First-principles data

When ordered Ge<sub>0.5</sub>Si<sub>0.5</sub>O<sub>2</sub> in P2<sub>1</sub>/c, no. 14 is calculated with DFT (PBEsol), the shortest distance between two atoms is 1.766 Å.

When As<sub>2</sub>Pt in C2/m, no. 12 is calculated with DFT (PBEsol), the shortest distance between two atoms is 2.487 Å.